First-principles data

hexagonal Zr$_{2}$W$_{3}$Re in No. 194, (20$\bar{2}$1) facet | DFT-r2SCAN | γ$_{surf}$: 3.14 J m-2
tetragonal BaSnO in No. 129, (102) facet | r2SCAN+rVV10 (remark: perhaps lowered by a distortion) | γ$_{surf}$: 0.37 J m-2
monoclinic W$_{2}$Re$_{3}$O$_{2}$N$_{8}$H$_{5}$ in No. 8, (100) facet | r2SCAN+rVV10 (remark: may be polar) | γ$_{surf}$: 5.47 J m-2
tetragonal In$_{4}$AlSbAs$_{4}$ in No. 82, (312) facet | DFT-r2SCAN | γ$_{surf}$: 0.58 J m-2
Al4GeSiTe2 in I-42m, (001) surface | r2SCAN+rVV10 | γ$_{surf}$: 0.90 J m-2
TaN in P63/mmc, (20-23) surface | DFT-r2SCAN | γ$_{surf}$: 2.77 J m-2
WO3 in P21/c, (010) surface | r2SCAN+U+rVV10 | γ$_{surf}$: 1.17 J m-2
CdI2-type GeI$_{2}$, (10$\bar{1}$3) facet | r2SCAN+rVV10 | γ$_{surf}$: 0.22 J m-2
orthorhombic BaSrSiO$_{4}$ in No. 62, (121) facet | DFT-r2SCAN | γ$_{surf}$: 0.89 J m-2
trigonal CaRu$_{2}$O$_{6}$ in No. 162, (10$\bar{1}$1) facet | DFT-r2SCAN | γ$_{surf}$: 0.93 J m-2
BeSiAs2 in P21, (10-1) surface | DFT-r2SCAN | γ$_{surf}$: 0.79 J m-2
orthorhombic YMg$_{4}$Cu in No. 65, (010) facet | DFT-r2SCAN | γ$_{surf}$: 0.91 J m-2
cubic DyOF in No. 216, (110) facet, another cut | DFT-r2SCAN | γ$_{surf}$: 1.14 J m-2
Sr2Pd2Au15 in R-3m, (01-11) surface | DFT-r2SCAN | γ$_{surf}$: 0.91 J m-2
BaIr4Bi12 in Im-3, (310) surface | r2SCAN+rVV10 | γ$_{surf}$: 0.91 J m-2
trigonal CsSc$_{2}$ThTe$_{2}$ in No. 164, (01$\bar{1}$1) facet | DFT-r2SCAN | γ$_{surf}$: 0.03 J m-2
trigonal K$_{3}$Sc$_{3}$Te$_{2}$Se$_{4}$ in No. 164, (11$\bar{2}$0) facet | r2SCAN+rVV10 | γ$_{surf}$: 0.58 J m-2
Pt4Cu3 in P63/mmc, (0001) surface | DFT-r2SCAN | γ$_{surf}$: 0.99 J m-2
rhombohedral Ti$_{4}$Fe$_{3}$Co in No. 166, (11$\bar{2}$6) facet | DFT-r2SCAN | γ$_{surf}$: 2.68 J m-2
hexagonal ScTaN$_{2}$ in No. 194, (10$\bar{1}$1) facet | DFT-r2SCAN | γ$_{surf}$: 2.56 J m-2
Ba6Ti3Te2O18 in Imm2, (150) surface | DFT-r2SCAN (remark: perhaps lowered by a distortion) | γ$_{surf}$: 0.90 J m-2
RbScO2 in Pna21, (110) surface | DFT-r2SCAN | γ$_{surf}$: 0.69 J m-2
SrCaLaCu2ZnSi3 in Ama2, (213) surface | DFT-r2SCAN | γ$_{surf}$: 1.00 J m-2
hexagonal ZrGa$_{2}$ in No. 194, (11$\bar{2}$3) facet | DFT-r2SCAN | γ$_{surf}$: 1.47 J m-2
Nb4V6Pt5B18 in P-3m1, (0001) surface | DFT-r2SCAN | γ$_{surf}$: 1.63 J m-2
K16B8O21 in P1, (-111) surface | DFT-r2SCAN | γ$_{surf}$: 0.41 J m-2
hexagonal SrBeSi in No. 194, (11$\bar{2}$4) facet | DFT-r2SCAN | γ$_{surf}$: 0.99 J m-2
orthorhombic OsIr$_{2}$ in No. 71, (031) facet | r2SCAN+rVV10 | γ$_{surf}$: 3.20 J m-2
Al3ErIr2 in P6/mmm, No. 191, (21-30) surface | DFT-r2SCAN | γ$_{surf}$: 1.75 J m-2
CaCu9In2 in P4/mbm, (210) surface | DFT-r2SCAN | γ$_{surf}$: 1.34 J m-2
LiNbO3-type ZnSnO$_{3}$, (01$\bar{1}$5) facet | DFT-r2SCAN (remark: may be polar) | γ$_{surf}$: 1.64 J m-2
orthorhombic LaI$_{2}$Cl in No. 63, (021) facet | r2SCAN+rVV10 | γ$_{surf}$: 0.12 J m-2